First-principles data

Sr$_2$TeBr$_2$ [R$\bar{3}$m, #166], +2.25% uniaxial strain along [0001], other dimensions held by rev-vdW-DF2 => softest optical mode frequency at q = 0 (negative if unstable) 54.01 cm-1
AgAuBr2Cl2 [P-1] by r2SCAN+D3(BJ) => softest optical mode frequency at q = 0 (negative if unstable) 26.63 cm-1
Li$_2$InAlS$_2$Se$_2$ [C2, #5] by HSE06 => softest optical mode frequency at q = 0 (negative if unstable) 82.84 cm-1
V$_2$WTi [Fm$\bar{3}$m, #225], at 3 GPa by r²SCAN => softest optical mode frequency at q = 0 (negative if unstable) 184.6 cm-1
In$_4$HgSeTe$_2$ [P2/m, #10], at 4 GPa by PET-MAD-S 1.6 (machine-learned potential) => softest optical mode frequency at q = 0 (negative if unstable) 35.72 cm-1
Al$_5$P$_2$AsSb$_2$ [R3m, #160], -3% biaxial strain in the (0001) plane by PET-OMat-S (machine-learned potential) => softest optical mode frequency at q = 0 (negative if unstable) 34.86 cm-1
Cs2V2Br5Cl [Amm2] by PBEsol (remark: not the ground state) => softest optical mode frequency at q = 0 (negative if unstable) 29.00 cm-1
TiVW2 [F-43m] by PBEsol => softest optical mode frequency at q = 0 (negative if unstable) 173.1 cm-1, λ$_{ep}$ 0.564, conduction-electron mean free path at 300 K 4.519 nm
magnesium tetraphosphide (MgP$_4$) [P2$_1$/c, #14] by PBEsol => softest optical mode frequency at q = 0 (negative if unstable) 122.3 cm-1, orientation-averaged phonon thermal conductivity at 300 K 7.413 W/m·K, isotropic average of the lattice thermal conductivity tensor at 300 K in the absence of isotopic disorder 7.476 W/m·K
rhombohedral arsenic(III) telluride by LDA => softest optical mode frequency at q = 0 (negative if unstable) 53.50 cm-1
Y$_2$WN$_4$ [Fddd, #70], on the lattice of La2WN4 by r²SCAN => softest optical mode frequency at q = 0 (negative if unstable) -62.92 cm-1, average high-frequency dielectric constant 6.020, polarization-averaged long-wavelength refractive index 2.454
Cd$_2$HgZnSe$_4$ [Cm, #8] by SOGGA11 => softest optical mode frequency at q = 0 (negative if unstable) 33.93 cm-1
Na$_3$HgF$_6$ [R3, #146], at 4 GPa by PET-MAD-S 1.6 (machine-learned potential) => softest optical mode frequency at q = 0 (negative if unstable) 111.8 cm-1
NaRhF6 [R-3] by PBEsol => softest optical mode frequency at q = 0 (negative if unstable) -53.83 cm-1
Al [Cmcm] by PBEsol => softest optical mode frequency at q = 0 (negative if unstable) 141.4 cm-1
MgPtAs [F$\bar{4}$3m, #216] by HSE03+SOC => softest optical mode frequency at q = 0 (negative if unstable) 108.5 cm-1